First-principles data

GGA-PBEsol gives SnSi2Ge3N8 (Pm) (remark: doubtful) a directionally averaged hole effective mass (harmonic mean) of 1.750 m_0.
GGA-PBE predicts that the (001) surface of Nb (Im-3m) (6.6 Å film) has a mean NN distance of 2.780 Å, a distance between the top and bottom atomic planes of the slab of 4.656 Å and a smallest interatomic separation of 2.780 Å.
PBE+D3(BJ) predicts that neutral v(S) (site 3 of 4) in ordered Hf0.75Zr0.25S2 (C2/m) (24-atom cell) (remark: doubtful: the moment doesn't fit the electron count, so bands are partly filled on this k-mesh) has a theoretical width of the largest electronic gap close to EF of 0.380 eV and a theoretical energy gap between occupied and unoccupied states of 0.000 eV.
GGA-PBE gives the (001) facet of Nb1 P1 S1 (Immm) (6.0 Å film) a mean NN distance of 2.452 Å, a distance between the top and bottom atomic planes of the slab of 4.803 Å and a smallest interatomic separation of 2.238 Å.
r²SCAN predicts that Si2CGe (Cm) has a density of states N(E) averaged over approximately EF ± 0.4 eV of 0.091 states/eV per atom.
RPBE gives neutral H(i) in tetragonal GeO2 (24-atom cell, Ge-rich) (remark: doubtful: it includes the strain energy of another functional's geometry) an E_f of 2.3 eV.
WC predicts that the (11-20) facet of Ni1 Ru1 (R-3m) (6.6 Å film) has a density of states N(E) averaged over approximately EF ± 0.2 eV of 1.736 states/eV per atom.
r²SCAN gives FeCoNi (Imm2) a density of states N(E) averaged over approximately EF ± 0.2 eV of 0.796 states/eV per atom, an average Fermi velocity of 3.170 10⁵ m/s, a spin polarisation in the vicinity of the Fermi level of -68.25 % and a largest atomic spin magnetic moment of 2.858 Bohr magnetons.
GGA-PBE gives Pb3 Si3 Sn2 (Pm) an excess enthalpy over a mechanical mixture of R3m SnSi3 and R3m SnPb3 of 135.2 meV/atom.
SevenNet-0 (machine-learned potential) gives Fe1 In4 Mn1 O8 (F-43m) (remark: not the ground state) a volume of 14 A^3/atom.
optB88-vdW predicts that a thin film exposing the (010) face of Si1 Ti1 (about 13 Å thick, with Ta for the outermost Ti) has a density of states N(E) averaged over approximately EF ± 0.2 eV of 0.700 states/eV per atom.
SCAN predicts that In1 O3 Sc1 (Pna2_1) (remark: doubtful) has a directionally averaged hole effective mass (harmonic mean) of 2.308 m_0.
LDA gives a sheet of SnSSe (P3m1) (1 layer) an average electron effective mass of 0.32 m_0.
GLLB-SC predicts that SrCdSbF (P4/nmm) has a directionally averaged hole effective mass (harmonic mean) of 0.424 m_0.
GGA-PBE predicts that the (11-20) facet of In1 N2 Y1 (R-3m) (3.4 Å film) has a surface energy γ of 1.4 J/m².
PET-OMat-S (machine-learned potential) predicts that the (100) facet of Cd (I4/mmm) (13.4 Å film) has a surface energy γ of 0.4 J/m². In the lab, Cd (phase not stated) shows a mean surface energy of 0.67 J/m² (573 K).